Calculated properties

## CaZn3O4 in Pmn21, (010) surface
r²SCAN results
surface energy: 0.92 J m-2

## CdZnS4 in P21/c
r²SCAN results
formation enthalpy: -0.49 eV per atom

## rhombohedral LaSbTe3 in R3m
HSE06 results
theoretical Eg (direct): 0.97 eV

## Ruddlesden–Popper Sr3V2O7
r²SCAN results
theoretical band-gap energy: 0.00 eV

## tetragonal Ba2CaMg2As2F4(107) slab in I4/mmm
r²SCAN results
surface energy: 0.62 J m-2

## ScW2C3 in P63/mmc
GGA-PBEsol results
mean atomic volume: 10.9 Å^3/atom

## Ba3YRuO6 in R-3c
r²SCAN results
theoretical band-gap energy: 0.47 eV

## monoclinic HfO2 (hafnium oxide) in C2/m, (001) face
r²SCAN results
surface energy: 1.22 J m-2

## hexagonal SrIn2P2 in P63/mmc
r²SCAN results
density: 4.77 g/cc
energy relative to competing phases: -72 meV/atom
E_coh: 3.46 eV per atom

## tetragonal ordered Hf0.5Ti0.5NiGe in P-4m2
r²SCAN results
magnetic moment: 0.00 μ_B/atom

## triclinic ordered CaHf0.25Ti0.75SiO5 in P-1, gap: G0W0, wavelength: 266, thickness: 500
r2SCAN with independent particles and G0W0's gap results
variation of the optical absorption onset with polarisation: 0.10 eV
linear absorption coefficient at a wavelength of 266 nm: 0.00 per μm
theoretical maximum solar cell efficiency for a film 500 nm thick: 0.0 %
ε∞ (IPA): 3.41
νd: 40.9

## Ti2Fe2Ir2ZnSi in P4mm
r2SCAN, harmonic results
r2SCAN rms vibrational amplitude of Zn per Cartesian direction at 298 K: 0.062 angstrom